First-principles data

Formula  System  Method  Remark  Result
polar o-phase (Pca21) HfO2 (011) film with 8 layers of metal ions and vacuum on both sides  polarization along c, NH substituted for O on both surfaces, 1 per surface per 37 Å² cell  r²SCAN+rVV10  not checked against measurements; includes the effect of the field from its faces' net charge; it may have no barrier to the lower form; only metastable  surface excess energy per unit area, averaged over the top and bottom surfaces and referenced to the crystal and free NH3 and H2O at 0 K 2.609 J/m^2; formation energy relative to bulk monoclinic P21/c and gas-phase NH3 and H2O at 0 K 800.8 meV per cation; excess energy over the most stable geometry identified for the same slab 88 meV per cation
polar o-phase (Pca21) ZrO2 (101) film with 8 layers of metal ions and vacuum on both sides  polar axis along c, 1×2 cell, OH⁻ added to the positive face and H⁺ to the negative face, 1 of each per 74 Å² cell  LDA on r²SCAN+rVV10 geometries  not checked against measurements; includes the effect of the field from its faces' net charge  slab energy in excess of the bulk crystal and free H2O at 0 K, divided by the total area of both surfaces 1.624 J/m^2; E_rel w.r.t. monoclinic P21/c bulk and H2O(g) at 0 K 509.9 meV per cation; reaction energy relative to the bare film per pair of charges added to the surfaces, with uptake of H2O (negative if favorable) -3.692 eV
a free-standing (001) film of 6 cation layers cut from tetragonal (P42/nmc) Hf0.5Zr0.5O2  indexed on a 3.6 × 3.6 × 5.2 Å cell, Hf and Zr in alternate planes, in-plane lattice relaxed, with areas as cut, bare  r²SCAN on r²SCAN+rVV10 geometries  not checked against measurements; the film left that phase as it relaxed, and what it became depends on the search  surface excess energy per unit area relative to the parent crystal, averaged over both sides 0.954 J/m^2; E − E(bulk monoclinic P21/c) 368.1 meV per cation; vacuum-level difference ΔE_vac between the two sides (absolute value) 0.00 eV